1. ordered Zn₀.₃₇₅Cd₀.₆₂₅S₀.₅Se₀.₂₅Te₀.₂₅ (#8): Stillinger-Weber (force field) bulk modulus K 64 GPa
2. CoPt₂NiSi₂ (#160): MACE-MPA-0 (machine-learned potential) bulk modulus K 180 GPa
3. TiSnGe4O12 (C2): rigid-ion Morse (force field) bulk modulus K 112 GPa
4. ordered Ta₀.₅Nb₀.₅P₂ (#8): PET-MAD-S 1.6 (machine-learned potential) bulk modulus K 139 GPa
5. TaNbN2 (Pm): MACE-MPA-0 (machine-learned potential) bulk modulus K 347 GPa
6. In₅GaSb₃As₃ (#8): SevenNet-l3i5+D3(BJ) (machine-learned potential) bulk modulus K 48 GPa
7. AuCuSn2 (P-3m1): DFT-PBEsol bulk modulus K 94 GPa
8. MnFeNi₂ (#47): SevenNet-0 (machine-learned potential) (remark: not the ground state) bulk modulus K 115 GPa
9. ScInAlN₃ (#11): MACE-MPA-0+D3(BJ) (machine-learned potential) bulk modulus K 223 GPa
10. ordered SnS₁.₇₅Se₀.₂₅ (#6): PET-MAD-S 1.6+D3(BJ) (machine-learned potential) bulk modulus K 39 GPa
11. Pt (platinum): DFT-PBE bulk modulus K 250 GPa; vs expt.: bulk modulus 278.3 GPa (300 K)
12. In₃P₂As (#8): MACE-MPA-0 (machine-learned potential) bulk modulus K 63 GPa